When a Cu_i center in corundum (Al2O3) (net spin 1 μB at charge 0 and 0 μB at charge -1, in a metastable form at charge -1) is calculated with r2SCAN (remark: one charge is never the lowest (negative U); such energies were too low in their lab check), the vertical photoionization energy for electron emission from charge state -1 is 2.76 eV and the vertical emission energy for radiative hole capture at charge state -1 is 4.39 eV.

When the reaction SiHCl3* → SiHCl2* + Cl* on Si-terminated tetragonal WSi2(112) precovered with 6.4 Br per nm² (1.24 nm² cell) is calculated with optB88-vdW//rev-vdW-DF2 (remark: the same calculation in rev-vdW-DF2 missed its lab check on clean surfaces' barriers; the surface itself rearranges; the layer rearranges into a higher form than its reference, and a lower one may exist; the layer has a lower arrangement that the search missed; the barrier may be too high, as the path starts above the reactants' lowest state), the reverse activation barrier from the separately adsorbed products is 1.73 eV.